Calculated properties

compound & space group & functional & bulk modulus [GPa] \\
\hline
Zr2Sn intermetallic & I4/mmm, #139 & PBEsol & 111 \\
CsHBr2 & I4/mcm, #140 & PET-MAD-S 1.6 (machine-learned potential) & 11 \\
BaSrCuSi2O7 & P21 & MACE-MPA-0 (machine-learned potential) & 81 \\
InAl2AsSb2 & Imm2 & PET-OMat-S (machine-learned potential) & 49 \\